First-principles data

| Compound | Method | Result |
|---|---|---|
| SiO$_{2}$(0.4 nm)/HfO$_{2}$(2.75 nm)/TiN structure having 2 Al and 1 Sc in its capping plane, 3 atom(s) missing from its oxygen plane and 4 missing from its contact plane | PBEsol | ideal work of adhesion 6.14 J/m^2 |
| TaC on 2.5 nm HfO2 and 0.5 nm SiO2, oxygen plane with 3 C | PBEsol rigid separation | ideal work of adhesion 8.99 J/m^2 |
| Ti Σ7(21$\bar{3}$0) grain boundary with Ni | PBE | ideal work of adhesion 3.32 J/m^2; energy of segregation -0.789 eV per solute; segregation energy of the most weakly bound solute -0.789 eV; grain boundary excess volume per unit area 0.295 Å |
| CoSi2 on Si, type B, 1/3 P in plane 2, doped to 3 × 10²⁰ cm⁻³ | Our DFT code (PBE) | ideal work of adhesion 2.61 J/m^2; Fermi-level penetration into the slab's own bands 0.00 eV; log10 specific contact resistivity, n-type -9.34 Ω cm²; log10 of the p-type specific contact resistivity -8.55 Ω cm² |
| Σ3(111) Mo boundary containing B solute | PBE | ideal work of adhesion 4.55 J/m^2; embrittling potency ΔE$_{emb}$ -0.933 eV per solute; segregation energy of the most weakly bound solute -2.60 eV; grain boundary excess volume per unit area 0.421 Å |
| Ru Σ7(21-30) with B | PBE | ideal work of adhesion 5.11 J/m^2; embrittling potency ΔE$_{emb}$ -0.429 eV per solute; segregation energy of the most weakly bound solute -2.01 eV; grain boundary excess volume per unit area 0.380 Å |
| NiSi$_{2}$/Si (type A, 1/3 Al in plane 2, doping 3 × 10²⁰ cm⁻³) | PBEsol | ideal work of adhesion 2.56 J/m^2 |
| TiC-gated MOS stack of 2-nm-thick HfO$_{2}$ on 0.7-nm-thick SiO$_{2}$ incorporating 3 N at the oxygen plane, 4 Al at the contact plane and 2 B at the second atomic plane | PBE | ideal work of adhesion 5.59 J/m^2 |
| WC/HfO$_{2}$/SiO$_{2}$ (t_HfO$_{2}$ = 2.6 nm, t_SiO$_{2}$ = 0.7 nm, contact plane with 2 Re) | PBEsol rigid separation | ideal work of adhesion 2.83 J/m^2 |
| S-doped Cu Σ5(310) grain boundary | Our DFT code (PBE) | ideal work of adhesion 1.64 J/m^2; energy of segregation -1.17 eV per solute; segregation energy of the most weakly bound solute -1.17 eV; grain boundary excess volume per unit area 0.921 Å |
| Ca-doped Cu Σ5(310) grain boundary | Our DFT code (PBE) | ideal work of adhesion 2.14 J/m^2; energy of segregation -1.87 eV per solute; segregation energy of the most weakly bound solute -1.87 eV; grain boundary excess volume per unit area 1.40 Å |
| HfN on 2.4 nm HfO2 and 0.5 nm SiO2, oxygen plane with 2 N | PBEsol rigid separation | ideal work of adhesion 6.14 J/m^2 |
| Ru (10-12) twin with Be | VASP (PBEsol) | ideal work of adhesion 6.18 J/m^2; embrittling potency ΔE$_{emb}$ 0.296 eV per solute; segregation energy of the most weakly bound solute -1.19 eV; grain boundary excess volume per unit area 0.310 Å |
| Σ5(310) symmetric tilt grain boundary of Cu with segregated B and Ti | Our DFT code (PBE) | ideal work of adhesion 3.25 J/m^2; energy of segregation -1.18 eV per solute; embrittling potency ΔE$_{emb}$ -0.680 eV per solute |
| (110) GaAs in contact with Pt | PBEsol | ideal work of adhesion 4.80 J/m^2; index of interface behavior S 0.10 |
| Hf$_{3}$Si$_{5}$–Si junction (Ga fraction 2/3 in atomic layer 2, doping density N = 3 × 10²⁰ cm⁻³) | PBEsol | ideal work of adhesion 2.75 J/m^2 |
| Sc-first Zr$_{3}$Si$_{5}$/Si interface with 1/3 Ga in plane 1 and a doping concentration of 3 × 10²⁰ cm⁻³ | PBEsol | ideal work of adhesion 2.80 J/m^2 |
| Ni Σ5(310) with B | PBE | ideal work of adhesion 4.12 J/m^2; energy of segregation -1.50 eV per solute; embrittling potency ΔE$_{emb}$ -0.683 eV per solute; segregation energy of the most weakly bound solute -1.50 eV |
| high-k/metal gate stack of TaN over 2.4 nm HfO$_{2}$ over 0.7 nm SiO$_{2}$ with 3 N incorporated in the oxygen plane and 4 Hf in the contact plane | PBE | ideal work of adhesion 7.35 J/m^2 |
| MoC gate on 2.2 nm of HfO$_{2}$ over 1 nm of SiO$_{2}$ with a capping plane containing 2 Sc and a contact plane containing 3 Ta and 1 Ti | PBEsol rigid separation | ideal work of adhesion 5.79 J/m^2 |
| NbC metal gate on 2.8 nm HfO$_{2}$ over a 0.6 nm SiO$_{2}$ interfacial layer (vacant sites: 3 in the O plane, 4 in the contact plane) | PBE | ideal work of adhesion 8.17 J/m^2 |
| ZrN on 1.8 nm HfO2 and 0.7 nm SiO2, cap plane with 1 Ti, oxygen plane with 3 vacant, contact plane with 4 vacant | PBEsol rigid separation | ideal work of adhesion 9.46 J/m^2 |
| Cu Σ11(113) with Ti | VASP (PBEsol) | ideal work of adhesion 3.56 J/m^2; energy of segregation -0.293 eV per solute; segregation energy of the most weakly bound solute -0.293 eV; grain boundary excess volume per unit area 0.598 Å |
| rhodium contact to the (110) face of silicon through a spacer of BeTe 1 planes thick | PBEsol | ideal work of adhesion 2.16 J/m^2 |